Calculated properties

A W dopant on a Ge site in rutile GeO<sub>2</sub> (P4<sub>2</sub>/mnm) (charge +1, spin 1/2, about D2h symmetry, nucleus: W with 6 O at 1.92 to 1.94 Å, part of the defect and with the most spin) was studied in HSE (remark: transition-metal guests' couplings missed their lab check; much of the isotropic part may be the PAW potential's error; the PAW potential made test molecules' isotropic parts too large; the orbital term is left out, and may be large; the isotropic part lacks core polarization; in a test radical the isotropic part was over 25% off the all-electron value), where its A<sub>iso</sub>(¹⁸³W) equals -88.5 MHz.

Within HSE, a complex of a C dopant on an O site and a W dopant on a Hf site in monoclinic HfO<sub>2</sub> (charge -1, spin 1/2, on the O site with 4 Hf at a mean 2.20 Å, about C1 symmetry, nucleus: W with 1 C at 1.85 Å and 6 O at 2.00 to 2.71 Å, part of the defect and with the most spin) (remark: transition-metal guests' couplings missed their lab check; much of the isotropic part may be the PAW potential's error; the PAW potential made test molecules' isotropic parts too large; the orbital term is left out, and may be large; the isotropic part lacks core polarization; in a test radical the isotropic part was over 25% off the all-electron value) is found to have an A<sub>iso</sub>(¹⁸³W) of -213 MHz.